* Ca2Ni4InGe3 (P-4m2): r2SCAN meta-GGA modulus of the indium nuclear quadrupole coupling e²Qq/h 152 MHz, highest-frequency In NQR line 25.3 MHz
* NaOsH2Br8 (C2/m): r²SCAN+rVV10 mean atoms-in-molecules (AIM) charge on Na 0.87 e, mean atoms-in-molecules (AIM) charge on Os 1.28 e, mean atoms-in-molecules (AIM) charge on H 0.20 e, mean atoms-in-molecules (AIM) charge on Br -0.32 e
* K2PbCl4F2 (C2/m): r²SCAN+rVV10 shifted to the HSE06 gap direct-transition absorption onset at α = 1 × 10⁴ cm⁻¹ 3.57 eV, computed onset–gap separation (E_onset − E_gap) 0.57 eV, direct-transition absorption onset at α = 10 × 10⁴ cm⁻¹ 3.90 eV, direct absorption coefficient at 589 nm 0.00 per μm, theoretical maximum power conversion efficiency of a 0.5 μm thick solar cell from direct absorption 1.0 %
* Ca3Y2UAs6 (C2/m): r²SCAN+rVV10 mean atoms-in-molecules (AIM) charge on Ca 1.44 e, mean atoms-in-molecules (AIM) charge on Y 1.82 e, mean atoms-in-molecules (AIM) charge on U 1.75 e, mean atoms-in-molecules (AIM) charge on As -1.62 e